First-principles data

At the r2SCAN level, a (211)-oriented surface of cubic Ti8W17Al7 in Fm-3m, no. 225 shows a surface energy σ of 2.78 J/m^2.
At the PBEsol level, a (111)-oriented surface of orthorhombic Cr16SiB15 in Amm2, no. 38 (another cut, no spin) shows a surface energy σ of 2.91 J/m^2.